DFT results

We ran vdW-DF-cx on NbCs₂FrO₄ [I4̄2m, #121] (remark: doubtful) and found that its hole eff. mass (directional harmonic avg.) is 3.362 mₑ.
We ran LDA on a neutral S vacancy in W3MoS2Te6 [Pmm2] (24-atom cell, from the pure elements) (remark: doubtful: it includes the strain energy of another functional's geometry) and found that its defect formation energy is 3.97 eV.